Calculated properties

| formula | space group | case | method | result |
|---|---|---|---|---|
| TiTaC<sub>2</sub>(11-20) slab | #166 | film thickness 4.7 Å | DFT (PBE) | work function 4.0 eV |
| hexagonal VSi<sub>2</sub> | - | - | DFT (PBEsol) | density of states within about 0.2 eV of the Fermi energy 0.592 states/eV per atom |
| Li<sub>2</sub>CaSiO<sub>4</sub>(100) slab | #121 | film thickness 12.6 Å | DFT (PBEsol) | E<sub>surf</sub> 1.1 J m-2 |
| AgBiAsI | #160 | neutral Bi antisite on the I site, vs. pure elements, 28 atoms/cell | DFT (PBE) | E<sub>f</sub> 1.6 eV |